Simulation summary

When the gas-phase ion-pair formation e⁻ + Rh(MeCp)(CO)2 → Rh(CO)2⁺ + MeCp⁻ + e⁻ is calculated with r2SCAN-D4//ωB97X-D3(BJ) (remark: not checked against measurements; a ground state's spin is unsure), the thermochemical threshold E$_{th}$(0 K) is 10.18 eV. When a defect pair of an As substitutional and a N substitutional in diamond cubic silicon (charge state 0, C_3v symmetry) is calculated with RPBE at r2SCAN's lattice, the mean bond length d_N–Si from the defect N to its 3 nearest Si atoms (64-atom host supercell, 1×1×1 k-mesh) is 1.848 Å. When substitutional Ir at the Co site 0.7 Å below the Si-terminated CoSi$_{2}$(111) surface is calculated with rev-vdW-DF2, the perpendicular height of iridium measured from the outermost atoms of the clean surface is -0.52 Å, the distance of Ir from the ideal lattice position is 0.17 Å, the shortest d(Ir–Si) is 2.41 Å, the Ir Bader charge is -1.88 e and the maximum host-atom displacement is 0.20 Å. When a surface O atom (bonded to 4 Mg, and to Hf of the adsorbate; 0.4 Å above the adsorbate-free surface's top heavy atom) beside intact adsorbed Hf(NMe2)4 on bare MgO(100) surface (θ = 0.71 nm⁻²) is calculated with r2SCAN ΔSCF on r2SCAN+rVV10 geometries (remark: its lab check passed, but had no case like this), the binding energy E$_{b}$ of the oxygen 1s level with respect to the vacuum level of the surface without adsorbates (calibrated to one measured line) is 534.08 eV, the ΔE$_{B}$(O 1s) relative to the substrate line is 0.21 eV, the initial-state contribution to the O 1s core-level shift relative to the substrate peak is 0.80 eV and the O 1s XPS shift due to final-state effects, measured from the substrate's own peak is -0.59 eV. We ran HSE06-D3(BJ)//r2SCAN+rVV10 with a ωB97M-V cluster correction on the reaction RuO4 → RuO3(H)* + O(H)* (in which its Ru-O bond parts, with what it took from the surface in brackets) on 4H-SiC(0001), with one H on each top Si atom (0.98 nm² cell) (remark: r2SCAN+rVV10 missed its lab check on barriers; on the hexagonally stacked one of this polytype's two terraces) and found that its apparent activation energy relative to the separated reactants is 0.25 eV and its largest step barrier relative to a minimum on the path is 2.03 eV. We ran HSE06 on r2SCAN geometries on an O atom (bonded to 1 In, 1 Ga and 1 Zn at 1.82 to 2.13 Å) in amorphous In-Ga-Zn-O (In:Ga:Zn = 2:2:1) (no defects, quench #1) (remark: such values missed their lab check; a learned potential made the glass) and found that its ¹⁷O C_Q is 5.21 MHz. When the gas-phase oxidative addition Rh(acac)(cod) + SiH2Cl2 → RhH(SiHCl2)(acac)(cod) (acac: acetylacetonate, cod: 1,5-cyclooctadiene) is calculated with PBE0-D3(BJ)//ωB97X-D3(BJ) (remark: the same calculation in ωB97M-V missed its lab check on transition metals' reaction enthalpies), the enthalpy change from reactants to products at 298 K is -23.2 kJ mol⁻¹. When one HF molecule in organosilicate glass (SiCOH) with one methyl group to three Si (modelled as Si30C10O55H30) (at one cell's lowest site, centred 2.62 Å from the nearest atom of the undisturbed glass, closest contact H to O 1.67 Å, at rest) is calculated with r2SCAN+rVV10 (remark: the glass is a bond-switching model), the net molecular charge (Bader) is -0.04 e, the intramolecular bond distance is 0.954 Å, the largest atomic displacement u$_{max}$ (glass atoms only) is 0.12 Å and the host strain energy is 0.06 eV. We ran PBEsol ΔSCF on HSE06 geometries on an In atom (bonded to 5 O at 2.02 to 2.32 Å; 2.5 Å into the amorphous InGaZnO4 from the interface) in a stack of a-Al$_{2}$O$_{3}$/a-InGaZnO$_{4}$ stack (remark: atoms' shifts narrowly missed their lab check; one small model of the interface) and found that its In 3d core-level shift with respect to the mean binding energy in the a-InGaZnO$_{4}$ interior is -0.45 eV, its ΔE$_{B}$(In 3d, initial state) relative to the amorphous InGaZnO$_{4}$ interior mean is -0.53 eV and its final-state contribution to the In 3d core-level shift relative to the mean line inside the amorphous InGaZnO$_{4}$ is 0.08 eV. We ran ωB97M-V//r2SCAN+rVV10 on GeCl$_{4}$ on fluorinated monoclinic HfO$_{2}$(-111) with 18.3 F/nm² (0.76 intact molecules per nm²) (remark: not checked against measurements; the surface is metastable, as it has a lower form) and found that its adsorption energy, negative when adsorption is favourable is -0.53 eV. When hexagonal silicon nitride (#176) (β-Si$_{3}$N$_{4}$ structure, uniaxial tensile stress along [10-11]) is calculated with RPBE, the true stress σ at a tensile strain of 1% is 3.02 GPa, the true stress σ at a tensile strain of 2.5% is 7.62 GPa, the true stress σ at a tensile strain of 5% is 15.3 GPa, the true stress σ at a tensile strain of 7.5% is 23.0 GPa, the true stress σ at a tensile strain of 10% is 30.3 GPa and the true stress σ at a tensile strain of 12.5% is 37.3 GPa. We ran DFT-PBEsol on cubic rocksalt (B1) ZnO with 25% strontium substitution on the cation sublattice (zero external stress, random alloy modelled by one Zn$_{36}$Sr$_{12}$O$_{48}$ SQS) (remark: the same calculation in r2SCAN+rVV10 missed its lab check) and found that its total energy relative to the wurtzite structure is 160.3 meV per formula unit.